DFT results

Calculations on electron-impact ion-pair formation from gas-phase CBr3 giving CBr2⁺ and Br⁻ with ωB97M-V//ωB97X-D3(BJ) (remark: not checked against measurements) yield a thermodynamic threshold energy at 0 K of 7.81 eV.
Calculations on the gas-phase dissociative electron attachment e⁻ + SnH2(PH3) → SnH(PH3)⁻ (as loosely held pieces) + H with B2GP-PLYP-D3(BJ)//ωB97X-D3(BJ) (remark: not checked against measurements; a ground state's spin is unsure) yield a thermodynamic threshold energy at 0 K of 1.97 eV.
Calculations on the gas-phase dissociative electron attachment e⁻ + AlH3(PH3) → AlH2(PH3) + H⁻ with ωB97M-V//ωB97X-D3(BJ) (remark: not checked against measurements) yield a thermodynamic threshold energy at 0 K of 2.90 eV.
With B2GP-PLYP-D3(BJ)//ωB97X-D3(BJ), we obtain for the gas-phase ion-pair formation e⁻ + Mg(OH)(OEt) → Mg(OH)⁻ + OEt⁺ (rearranged) + e⁻ (remark: not checked against measurements) a thermodynamic threshold energy at 0 K of 9.27 eV.
Calculations on the electron-attachment-induced cleavage of vapor-phase FeBr2 into neutral FeBr and the atomic bromine anion with B2GP-PLYP-D3(BJ)//ωB97X-D3(BJ) (remark: not checked against measurements; a ground state's spin is unsure) yield a thermodynamic threshold energy at 0 K of 0.79 eV.
Calculations on the gas-phase electron-impact dissociative ionization e + SiCl3(SH) → SiCl2(SH)⁺ + Cl + 2e with PBE0-D3(BJ)//ωB97X-D3(BJ) (remark: not checked against measurements) yield a thermodynamic threshold energy at 0 K of 11.98 eV.
Calculations on the gas-phase dissociative electron attachment e⁻ + SnH3(tBu) → SnH2(tBu) + H⁻ with ωB97M-V//ωB97X-D3(BJ) (remark: not checked against measurements) yield a thermodynamic threshold energy at 0 K of 2.44 eV.
Calculations on the gas-phase dissociative electron attachment e⁻ + GeH2(iBu) → GeH2⁻ + iBu with ωB97M-V//ωB97X-D3(BJ) (remark: not checked against measurements) yield a thermodynamic threshold energy at 0 K of 0.99 eV.
Calculations on the gas-phase electron-impact dissociative ionization e + AlH2(OH2) → AlH(OH2)⁺ + H + 2e with ωB97M-V//ωB97X-D3(BJ) (remark: not checked against measurements) yield a thermodynamic threshold energy at 0 K of 9.02 eV.
Calculations on the gas-phase dipolar dissociation e⁻ + Sn(OH) → Sn⁺ + OH⁻ + e⁻ with B2GP-PLYP-D3(BJ)//ωB97X-D3(BJ) (remark: not checked against measurements) yield a thermodynamic threshold energy at 0 K of 9.05 eV.
With CCSD(T)//ωB97X-D3(BJ), we obtain for the gas-phase dissociative ionization e⁻ + SnMe(NH2)2 → SnMe(NH2) + NH2⁺ + 2 e⁻ (remark: not checked against measurements) a thermodynamic threshold energy at 0 K of 12.71 eV.
Calculations on the gas-phase dissociative electron attachment e⁻ + CBr2I2 → CBr2I + I⁻ with r2SCAN-D4//ωB97X-D3(BJ) (remark: not checked against measurements) yield a thermodynamic threshold energy at 0 K of -1.60 eV.
With CCSD(T)//ωB97X-D3(BJ), we obtain for the gas-phase dissociative electron attachment e⁻ + BCl(NMe3) → B(NMe3) + Cl⁻ (remark: not checked against measurements) a thermodynamic threshold energy at 0 K of 1.31 eV.
Calculations on the gas-phase dissociative electron attachment e⁻ + GeCl(NMe2) → GeCl⁻ + NMe2 with r2SCAN-D4//ωB97X-D3(BJ) (remark: not checked against measurements) yield a thermodynamic threshold energy at 0 K of 1.78 eV.
Calculations on the gas-phase electron-impact dissociative ionization V(OH) + e⁻ → OH⁺ + V + 2e⁻ with B2GP-PLYP-D3(BJ)//ωB97X-D3(BJ) (remark: not checked against measurements; a ground state's spin is unsure) yield a thermodynamic threshold energy at 0 K of 17.18 eV.
With CCSD(T)//ωB97X-D3(BJ), we obtain for the electron-attachment-induced cleavage of vapor-phase MoO2(OH) into neutral MoO(OH) and the atomic oxygen anion (remark: not checked against measurements; some of this molecule's thresholds have a large triples correction) a thermodynamic threshold energy at 0 K of 4.99 eV.
With B2GP-PLYP-D3(BJ)//ωB97X-D3(BJ), we obtain for the gas-phase dissociative ionization e⁻ + GaMe2(PH3) → GaMe(PH3)⁺ + CH3 + 2 e⁻ (remark: not checked against measurements) a thermodynamic threshold energy at 0 K of 8.41 eV.
Calculations on the gas-phase dissociative ionization e⁻ + TaO(OMe)2 → Ta(OMe)2⁺ + O + 2 e⁻ with PBE0-D3(BJ)//ωB97X-D3(BJ) (remark: not checked against measurements; a ground state's spin is unsure) yield a thermodynamic threshold energy at 0 K of 14.13 eV.
Calculations on the gas-phase dissociative ionization e⁻ + AsH2(OSiMe3) → AsH2 + OSiMe3⁺ (rearranged) + 2 e⁻ with B2GP-PLYP-D3(BJ)//ωB97X-D3(BJ) (remark: not checked against measurements) yield a thermodynamic threshold energy at 0 K of 9.40 eV.
Calculations on the electron-attachment-induced cleavage of vapor-phase PO(OH) into neutral P(OH) and the atomic oxygen anion with r2SCAN-D4//ωB97X-D3(BJ) (remark: not checked against measurements) yield a thermodynamic threshold energy at 0 K of 5.48 eV.
Calculations on the gas-phase dissociative electron attachment e⁻ + POBr3 → POBr2 + Br⁻ with ωB97M-V//ωB97X-D3(BJ) (remark: not checked against measurements) yield a thermodynamic threshold energy at 0 K of -0.47 eV.
Calculations on the gas-phase electron-impact dissociative ionization Pb(OH)3 + e⁻ → OH⁺ + Pb(OH)2 + 2e⁻ with r2SCAN-D4//ωB97X-D3(BJ) (remark: not checked against measurements) yield a thermodynamic threshold energy at 0 K of 14.08 eV.
With PBE0-D3(BJ)//ωB97X-D3(BJ), we obtain for the electron-attachment-induced cleavage of vapor-phase IrClBr into neutral IrBr and the atomic chlorine anion (remark: not checked against measurements) a thermodynamic threshold energy at 0 K of 0.46 eV.
With CCSD(T)//ωB97X-D3(BJ), we obtain for the gas-phase dissociative ionization e⁻ + ZnMe(OSiH3) → ZnMe⁺ + SiH3O + 2 e⁻ (remark: not checked against measurements) a thermodynamic threshold energy at 0 K of 12.14 eV.
With CCSD(T)//ωB97X-D3(BJ), we obtain for the polar dissociation of an isolated TiH3Cl molecule by electron impact to isomerized TiH3⁺ and Cl⁻ (remark: not checked against measurements) a thermodynamic threshold energy at 0 K of 8.27 eV.
With PBE0-D3(BJ)//ωB97X-D3(BJ), we obtain for the gas-phase dissociative ionization e⁻ + CH2=CMeCOOMe → CH3OCO⁺ + CH3CCH2 + 2 e⁻ (parent molecule: methyl methacrylate) a thermodynamic threshold energy at 0 K of 11.68 eV.
Calculations on the gas-phase dissociative electron attachment e⁻ + GeF2Cl → GeFCl⁻ + F with PBE0-D3(BJ)//ωB97X-D3(BJ) (remark: not checked against measurements) yield a thermodynamic threshold energy at 0 K of 1.85 eV.
Calculations on the gas-phase dissociative electron attachment e⁻ + CH2Ph → Ph + CH2⁻ (parent molecule: benzyl radical) with PBE0-D3(BJ)//ωB97X-D3(BJ) (remark: not checked against measurements) yield a thermodynamic threshold energy at 0 K of 4.71 eV.
With B2GP-PLYP-D3(BJ)//ωB97X-D3(BJ), we obtain for the gas-phase dissociative electron attachment e⁻ + GaMePh → GaPh⁻ + CH3 (remark: not checked against measurements) a thermodynamic threshold energy at 0 K of 1.19 eV.
With CCSD(T)//ωB97X-D3(BJ), we obtain for the gas-phase dissociative ionization e⁻ + Si(OH)(OtBu) → Si(OH) + OtBu⁺ (rearranged) + 2 e⁻ (remark: not checked against measurements) a thermodynamic threshold energy at 0 K of 10.85 eV.
Calculations on the Cl-loss channel forming RuBr3⁻ in DEA to gaseous RuClBr3 with ωB97M-V//ωB97X-D3(BJ) (remark: not checked against measurements) yield a thermodynamic threshold energy at 0 K of -1.49 eV.
With CCSD(T)//ωB97X-D3(BJ), we obtain for electron-impact ion-pair formation from gas-phase SiF(NH3) giving Si(NH3)⁺ and F⁻ (remark: not checked against measurements) a thermodynamic threshold energy at 0 K of 8.95 eV.